Computed values

Q: What does HSE06 give for near-interfacial O_i defect in an a-HfO2/a-InGaZnO4 stack (6.1 Å into the amorphous InGaZnO4 from interface 1, bonded to 1 In + 1 O + 1 Zn at charge 0, bonded to 3 Ga + 1 In at charge -2) (remark: one site in one model; the glass itself may hold the carrier; this method missed its lab check; includes rebonding)?
A: The mass-weighted displacement ΔQ between the charge states (0/-2) is 17.7 amu^½ Å.

Q: What does DD-r²SCAN give for vanadium (V, which isn't a vacancy) on Zn's site in wurtzite ZnO (P63mc) (net spin 1 μB at charge +2 and 2 μB at charge +1)?
A: The mass-weighted displacement ΔQ between the charge states (+2/+1) is 1.69 amu^½ Å and the largest displacement of an atom between the charge states (+2/+1) is 0.12 Å.

Q: What does DD-r²SCAN give for Ru_In in ZB InP (total magnetic moment 1 μB for q = 0 and 2 μB for q = -1)?
A: The mass-weighted displacement ΔQ between the charge states (0/-1) is 2.57 amu^½ Å and the largest displacement of an atom between the charge states (0/-1) is 0.11 Å.

Task: estimate the DD-r²SCAN result for the As_Si–Cl_C center in 4H-SiC (No. 186) (h site of Si, k site of C, net magnetization 0 μB in the +2 charge state and 1 μB in the +1 charge state, +1 charge state in a metastable structure).
Answer: mass-weighted displacement ΔQ between the charge states (+2/+1) 1.64 amu^½ Å and largest displacement of an atom between the charge states (+2/+1) 0.28 Å